First-principles data

SrMg6Al2 [P4/mmm], ε_biax = +1.5% in the (001) plane | r2SCAN (remark: doubtful) | average DOS within approximately ±0.2 eV of the Fermi level 0.333 states/eV per atom | energy relative to the unstrained structure 1.901 meV/atom
Fe5Si [P-3m1] | PBEsol+SOC | average DOS within approximately ±0.2 eV of the Fermi level 0.786 states/eV per atom | maximum local spin moment 2.320 Bohr magnetons | magnitude of the largest atomic orbital magnetic moment 0.044 Bohr magnetons
NiAg8 [I4/mmm], +6.75% shear strain between [001] and [100] | PBEsol | average DOS within approximately ±0.2 eV of the Fermi level 0.340 states/eV per atom | energy relative to the unstrained structure 14.24 meV/atom | tangential stress 4.083 GPa
MgYPd [P-62m] | LDA | average DOS within approximately ±0.2 eV of the Fermi level 0.794 states/eV per atom
Sc3S [R-3c] | mBEEF (remark: doubtful: the average over energy may be far from the value at the Fermi level itself, and can even change the other way) | average DOS within approximately ±0.2 eV of the Fermi level 1.142 states/eV per atom
MgIn2P2 [P6_3/mmc] | MS1 | average DOS within approximately ±0.2 eV of the Fermi level 0.041 states/eV per atom
rutile NbO2 [P4_2/mnm] | PBEsol | average DOS within approximately ±0.2 eV of the Fermi level 0.498 states/eV per atom
GeSbTe3 [P2_1/m] | LDA (remark: doubtful) | average DOS within approximately ±0.2 eV of the Fermi level 0.579 states/eV per atom
Pd2NiIn [P4/mmm], at the lattice parameters of Pd2AuIn | r2SCAN | average DOS within approximately ±0.2 eV of the Fermi level 0.775 states/eV per atom | mean carrier speed at the Fermi energy 2.959 10⁵ m/s | spin polarization near the Fermi level -72.41 % | elastic modulus C33 128.1 GPa | elastic modulus C44 40.73 GPa | maximum local spin moment 0.740 Bohr magnetons
As2Ga2S3Te3 [R3m], ε_biax = -0.5% in the (0001) plane | r2SCAN+rVV10 (remark: doubtful: the average over energy may be far from the value at the Fermi level itself, and can even change the other way) | average DOS within approximately ±0.2 eV of the Fermi level 0.143 states/eV per atom
Au4Sn [I4/m] | r2SCAN | average DOS within approximately ±0.2 eV of the Fermi level 0.300 states/eV per atom
HfAl8 [I4/mmm] | LDA (VWN) | average DOS within approximately ±0.2 eV of the Fermi level 0.457 states/eV per atom
Hf3NiO [Cmcm] | PBEsol | average DOS within approximately ±0.2 eV of the Fermi level 0.652 states/eV per atom
TiRuAl5 [P4/mmm], -1% biaxial strain in the (001) plane | r2SCAN | average DOS within approximately ±0.2 eV of the Fermi level 0.368 states/eV per atom | energy relative to the unstrained structure 2.264 meV/atom | average of the two in-plane principal stresses (tension taken as positive) -2.252 GPa
Ta3W2Mo3 [Immm], +2.4% strain along the [010] axis, no transverse cell relaxation | PBEsol | average DOS within approximately ±0.2 eV of the Fermi level 0.474 states/eV per atom | energy relative to the unstrained structure 11.32 meV/atom | applied uniaxial stress (σ > 0 for tension) 9.239 GPa
Rh3In4 [R-3m] | r2SCAN | average DOS within approximately ±0.2 eV of the Fermi level 0.484 states/eV per atom
Cs2NaZnF6 [Fm-3m], ε_biax = +0.5% in the (111) plane | r2SCAN (remark: doubtful: the average over energy may be far from the value at the Fermi level itself, and can even change the other way) | average DOS within approximately ±0.2 eV of the Fermi level 0.911 states/eV per atom
Ru2Co2Ni [I4mm] | MGGAC | average DOS within approximately ±0.2 eV of the Fermi level 1.065 states/eV per atom | spin polarization near the Fermi level -19.44 % | maximum local spin moment 1.938 Bohr magnetons
Pt2ZnGe2 [P-3m1], under 8 GPa pressure | rVV10 | average DOS within approximately ±0.2 eV of the Fermi level 0.459 states/eV per atom
TiS [P-6m2] | GFN1-xTB (tight binding) | average DOS within approximately ±0.2 eV of the Fermi level 2.155 states/eV per atom | mean carrier speed at the Fermi energy 0.591 10⁵ m/s
CrB-type VB | r2SCAN | average DOS within approximately ±0.2 eV of the Fermi level 0.288 states/eV per atom | mean carrier speed at the Fermi energy 4.146 10⁵ m/s
YHfIr2 [P4/mmm] | SOGGA | average DOS within approximately ±0.2 eV of the Fermi level 0.660 states/eV per atom | mean carrier speed at the Fermi energy 4.027 10⁵ m/s | Voigt–Reuss–Hill shear modulus 60.20 GPa | E_Hill 162.1 GPa | elastic modulus C11 235.0 GPa | elastic modulus C12 131.9 GPa
MnNi6Cu [P4/mmm] | r2SCAN+rVV10 | average DOS within approximately ±0.2 eV of the Fermi level 0.757 states/eV per atom | spin polarization near the Fermi level -58.44 % | maximum local spin moment 3.581 Bohr magnetons
Al2B3As3Sb2 [Imm2], +1% [010] uniaxial strain | r2SCAN | average DOS within approximately ±0.2 eV of the Fermi level 0.056 states/eV per atom | energy relative to the unstrained structure 0.965 meV/atom | applied uniaxial stress (σ > 0 for tension) 1.553 GPa
La4PdAg3 [Pmm2], ε_biax = -0.75% in the (001) plane | PBEsol | average DOS within approximately ±0.2 eV of the Fermi level 0.991 states/eV per atom | energy relative to the unstrained structure 0.506 meV/atom | average of the two in-plane principal stresses (tension taken as positive) -0.387 GPa
ScNb2In3 [Cmmm] | r2SCAN | average DOS within approximately ±0.2 eV of the Fermi level 0.489 states/eV per atom
Nb [Im-3m], ε_biax = -1.6% in the (110) plane | rev-vdW-DF2 | average DOS within approximately ±0.2 eV of the Fermi level 1.564 states/eV per atom | mean carrier speed at the Fermi energy 5.433 10⁵ m/s | energy relative to the unstrained structure 4.695 meV/atom | average of the two in-plane principal stresses (tension taken as positive) -2.417 GPa
Sc3Au2Al2Zn2 [Cm] | r2SCAN+SOC | average DOS within approximately ±0.2 eV of the Fermi level 0.447 states/eV per atom
NbFeAs [P-62m] | r2SCAN (remark: not the ground state; doubtful: it relaxed to a cell whose proportions differ from the given one's by over 8%) | average DOS within approximately ±0.2 eV of the Fermi level 0.420 states/eV per atom | spin polarization near the Fermi level 16.28 % | Voigt–Reuss–Hill shear modulus 78.61 GPa | E_Hill 206.7 GPa | elastic modulus C11 263.8 GPa | elastic modulus C12 129.8 GPa
TaIr2Al3 [P4/mmm] | PBEsol | average DOS within approximately ±0.2 eV of the Fermi level 0.209 states/eV per atom
Mg2LaAs2 [P-3m1], +1.5% biaxial strain in the (0001) plane | revTPSS | average DOS within approximately ±0.2 eV of the Fermi level 0.375 states/eV per atom
TaTiRu2 [Pmma], ε_biax = +1% in the (010) plane | PBEsol | average DOS within approximately ±0.2 eV of the Fermi level 0.611 states/eV per atom | energy relative to the unstrained structure 3.345 meV/atom | average of the two in-plane principal stresses (tension taken as positive) 3.810 GPa